GeSb2Se4, neutral selenium-on-germanium antisite in a sheet, 28-atom supercell, referenced to the pure elements; optB88-vdW (remark: doubtful: it includes the strain energy of another functional's geometry); formation energy 1.26 eV
CdPb2S2Se (P3m1), neutral selenium-on-lead antisite (next to 6 S), 24-atom supercell, referenced to the pure elements; RPBE (remark: doubtful: it includes the strain energy of another functional's geometry); formation energy 1.92 eV
GeSi3 (Pmn21), neutral Ge vacancy, 32-atom cell, Si-rich; optB88-vdW (remark: doubtful: it includes the strain energy of another functional's geometry); formation energy 3.39 eV
SnTiS3Se (P3m1), neutral selenium-on-tin antisite, 24-atom supercell, referenced to the pure elements; r2SCAN+D3(BJ); formation energy 2.03 eV
Hf2PtNiGe2 (P-4m2), neutral Ni-on-Pt antisite, 24-atom cell, from the pure elements; AM05 (remark: doubtful: it includes the strain energy of another functional's geometry); formation energy 0.75 eV
tantalum tungsten rhenium sulfide (Ta2WReS8) (Pmm2), neutral sulfur-site vacancy (next to 2 Ta and 1 W), 24-atom supercell, referenced to the pure elements; MACE-MPA-0 (machine-learned potential) (remark: doubtful: it includes the strain energy of another functional's geometry); formation energy 2.64 eV
MnP-type PtSi, neutral platinum self-interstitial, supercell size: 32 atoms, chemical potential limit: Si-rich; optB88-vdW (remark: doubtful: it includes the strain energy of another functional's geometry); formation energy 4.28 eV
GaP (I-4m2), neutral P interstitial, under +1.2% of biaxial strain in the (001) plane, 32-atom cell, P-rich; SevenNet-l3i5 (machine-learned potential); formation energy 2.47 eV
Bi6TeSe5 (P3m1), neutral selenium-site vacancy (site 2 of 5), 36-atom supercell, referenced to the pure elements; PET-OMAD-S+D3(BJ) (machine-learned potential); formation energy 1.62 eV
GeSi5 (I-4m2), neutral copper at an interstitial site, supercell size: 30 atoms, chemical potential limit: Ge-rich; PBEsol; formation energy 1.34 eV
sodium yttrium sulfide (NaYS2) (R-3m), neutral sulfur self-interstitial, 28-atom supercell, referenced to the pure elements; LDA (remark: doubtful: it includes the strain energy of another functional's geometry); formation energy 0.91 eV
Al5P3Sb2 (R3m), neutral Sb vacancy (site 1 of 2), 40-atom cell, from the pure elements; PBE (remark: doubtful); formation energy 2.65 eV
GaInSSe (P3m1), neutral selenium-on-sulfur antisite (site 4 of 4), 48-atom supercell, referenced to the pure elements; SevenNet-0+D3(BJ) (machine-learned potential); formation energy 0.17 eV
chalcopyrite MgSiN2, neutral silicon-site vacancy, 32-atom supercell, referenced to the pure elements; rSCAN (remark: doubtful: it includes the strain energy of another functional's geometry); formation energy 11.25 eV
GaIn3Te2Se2 (P3m1), neutral indium-on-gallium antisite, 32-atom supercell, referenced to the pure elements; PBE+D3(BJ); formation energy 0.11 eV
barium strontium titanium oxide (BaSrTi2O6) (R3m), neutral titanium-site vacancy (site 2 of 2), 30-atom supercell, referenced to the pure elements; WC (remark: doubtful: it includes the strain energy of another functional's geometry); formation energy 14.97 eV
sodium lithium niobium oxide (NaLiNb2O6) (R3), neutral sodium-site vacancy, 40-atom supercell, referenced to the pure elements; PBE; formation energy 4.38 eV
In3GaAs4 (P-43m), neutral In vacancy, 32-atom cell, from the pure elements; PBE; formation energy 3.21 eV
HfGe2SiO8 (Cmmm), neutral oxygen-site vacancy (next to 1 Ge, 1 Hf and 1 Si), 24-atom supercell, referenced to the pure elements; PBE (remark: doubtful: it includes the strain energy of another functional's geometry); formation energy 4.09 eV
CoAl (P213), neutral Al-on-Co antisite, 32-atom cell, Al-rich; PBE; formation energy -0.50 eV
ordered WS1.2Se0.8 (Cm), neutral sulfur-site vacancy (site 5 of 6), 30-atom supercell, referenced to the pure elements; PET-OMat-S+D3(BJ) (machine-learned potential); formation energy 3.71 eV
ordered W0.75Mo0.25S2 (Pmm2), neutral sulfur-on-tungsten antisite (site 1 of 3), 24-atom supercell, referenced to the pure elements; MACE-MPA-0+D3(BJ) (machine-learned potential); formation energy 5.08 eV
VCa3CAs2 (P-6m2), neutral arsenic-site vacancy, 28-atom supercell, referenced to the pure elements; PBE; formation energy 0.63 eV
cadmium mercury zinc sulfide (Cd2HgZnS4) (P3m1), neutral cadmium-on-zinc antisite, 32-atom supercell, referenced to the pure elements; RPBE; formation energy 0.14 eV